First-principles data

Crystal	Space group	System	Theory	Remark	Result
PbCu2S2	Pnma	(100) surface	r2SCAN+rVV10	perhaps lowered by a distortion	specific surface energy 0.61 J m-2
Ruddlesden-Popper Sr2TiO4	I4/mmm	-	DD-r2SCANH with spin-orbit coupling	-	DD-r2SCANH minimum direct gap minus fundamental gap 0.16 eV
Pd2MnIn	Fm-3m	-	r²SCAN	the magnetic order is undecided	magnetic moment 1.11 Bohr magnetons per atom
TiRh8	I4/mmm	-	r²SCAN	-	current spin polarization P (majority minus minority) 0.00 %; minimum plasma frequency over all directions 4.32 eV; largest principal plasma frequency 5.37 eV; bulk resistivity times mean free path, ρ_0λ 8.7 10⁻¹⁶ Ω m²; best-axis ρλ product 6.9 10⁻¹⁶ Ω m²; product of bulk resistivity and mean free path along the least favourable axis 10.0 10⁻¹⁶ Ω m²